Within BLYP, Cu4Zn5 (I4/mmm) is found to have a density of states within about 0.2 eV of the Fermi energy of 0.211 states/eV per atom.
V2MoCr intermetallic (Fm-3m) was studied in MS0, where its density of states within about 0.2 eV of the Fermi energy equals 0.779 states/eV per atom and its Fermi velocity averaged over the Fermi surface equals 5.420 10⁵ m/s.
Within DFT-LDA, the scandium iridium chromium oxide Sc2IrCrO8 (Cmmm) is found to have a density of states within about 0.4 eV of the Fermi energy of 0.531 states/eV per atom, a spin polarisation near the Fermi level of 20.24 % and a maximum site-projected spin moment of 1.349 μB.
Neutral Cu on the La site in Ca2LaCu intermetallic (P4mm) (32-atom supercell, elemental reference states) was studied in PET-OMat-S (machine-learned potential), where its energy of formation equals 0.91 eV.
A (001) slab of Cu2Al intermetallic (thickness ≈ 11 Å, Sn substituted for the outermost Al) was studied in r²SCAN, where its vacuum work function equals 4.50 eV.
Within r2SCAN+rVV10, Pt2Ni4Al5Ga intermetallic (I4mm) (far configuration) is found to have a density of states within about 0.4 eV of the Fermi energy of 0.391 states/eV per atom.
the lead cadmium sulfide Pb4CdS5 (Immm) was studied in PET-MAD-S 1.6 (machine-learned potential), where its volume per atom equals 25.4 Å^3/atom.
Within optB88-vdW, rock salt GaN (Fm-3m) is found to have a calculated smallest direct gap of 2.769 eV. Experiment gives GaN (2H, P63mc) a band gap of 3.4 eV.
the cadmium mercury telluride Cd5Hg3Te8 (P-4) was studied in vdW-DF3-opt1, where its heat of formation equals -0.25 eV per atom.
Pb substituting for Ti (site 3 of 3) in Zr2Ti5N7 (R-3m) (20% Pb) was studied in MS1, where its density of states within about 0.4 eV of the Fermi energy equals 0.273 states/eV per atom.
Within DFT-LDA, the (010) surface of TaAu5 (Amm2) (8.4 Å film) (remark: doubtful: the cells may differ in a second way, such as a distortion that only some of them made, so their differences needn't come from the stated change) is found to have a density of states within about 0.2 eV of the Fermi energy of 0.460 states/eV per atom.
The (100) surface of tetragonal zircon BiVO4 (I41/amd) (3.7 Å film) was studied in r2SCAN+D3(BJ)-ATM, where its VBM depth below vacuum equals 7.72 eV.
Within r²SCAN, the (110) surface plane of Sc2NbZn intermetallic (P4/mmm) (t_film = 6.5 Å) is found to have a vacuum work function of 3.54 eV.
Ba2PdS (Imma) was studied in HSE, where its calculated E_g equals 0.53 eV.
Within GGA-PBEsol, a neutral Sn vacancy (site 1 of 3) in Sn3Ge3Si8 (R3m) (42-atom cell) is found to have a density of states within about 0.4 eV of the Fermi energy of 0.144 states/eV per atom.
Na-site Sr in cesium sodium lithium arsenide Cs2NaLi3As2 (Pm) (site fraction 1/4) was studied in r2SCAN+D3(BJ) (remark: doubtful: the moment doesn't fit the electron count, so bands are partly filled on this k-mesh), where its calculated largest E_g near the Fermi energy equals 0.511 eV and its calculated energy gap between occupied and unoccupied states equals 0.000 eV.
Within DFT-LDA, the (001) surface plane of tantalum cobalt boride TaCo2B4 (Immm) (t_film = 18.5 Å) is found to have a calculated E_g of 0.00 eV.
Within HSE03, a neutral In vacancy in Pt5In (C2/m) (36-atom cell) is found to have a density of states within about 0.4 eV of the Fermi energy of 0.807 states/eV per atom.
Within HSE, Cs2GeAs2 (Ibam) is found to have a calculated largest E_g near the Fermi energy of 1.630 eV and a calculated energy gap between occupied and unoccupied states of 1.630 eV.
The (100) surface plane of copper germanide Cu5Ge (Cmmm) (t_film = 7.3 Å) was studied in r2SCAN-L, where its density of states within about 0.2 eV of the Fermi energy equals 0.323 states/eV per atom.
Within DFT-LDA, SrPd intermetallic (C2/m) is found to have a calculated E_g of 0.00 eV.
Within GGA-PBEsol, the (100) surface plane of calcium tin oxide Ca2SnO4 (Pbam) (t_film = 5.7 Å) is found to have a calculated smallest direct gap of 1.689 eV. Experiment gives bulk Ca2SnO4 (Pbam) a band gap of 5.05 eV.
Within GGA-PBEsol, HfTi3In2Al2 intermetallic (I4mm) is found to have a heat of formation of -0.32 eV per atom.
Within PET-OMat-S (machine-learned potential), the tantalum vanadium carbide Ta4V3C7 (R-3m) is found to have a heat of formation of -0.54 eV per atom.